| formula | space group | system | method | remark | ΔE_sub [eV] |
|---|---|---|---|---|---|
| rhombohedral Ta-V-Co compound Ta2V3Co | R-3m | substitutional Nb on the vanadium site (Nb_V), 1 in 12 | DFT-LDA | doubtful: it includes the strain energy of another functional's geometry | 0.73 |
| orthorhombic Ga3Al2B3P8 | P222 | substitutional Si on the Ga site (Si_Ga) (site 2 of 2), 1 in 6 | HSE06 hybrid DFT | doubtful | 1.43 |
| MgRu2Ge2 | I4/mmm | Pb substituting for Mg, 1 in 5 | HSE06 hybrid DFT | doubtful: it includes the strain energy of another functional's geometry | 1.41 |
| CuAu-I-type PtMn | - | substitutional Ag on the Mn site (Ag_Mn), 1 in 16 | HSE06 hybrid DFT | - | 1.53 |
| monoclinic yttrium scandium indium nitride Y2ScInN4 | C2/m | substitutional Mg on the In site (Mg_In), 1 in 4 | TM | doubtful: it includes the strain energy of another functional's geometry | -0.55 |
| rhombohedral CaGa2As2O7 | R32 | substitutional F on the O site (F_O) (2-fold site), 1 in 21 | SevenNet-l3i5 (machine-learned potential) | - | -0.56 |
| HfWSi | Pnma | Al substituting for Si, 1 in 8 | DFT (PBEsol) | - | 1.22 |
| tetragonal Rb2TeCl2Br4 | I4/m | substitutional Sb on the Te site (Sb_Te), 1 in 4 | DFT-LDA | doubtful: it includes the strain energy of another functional's geometry | -0.51 |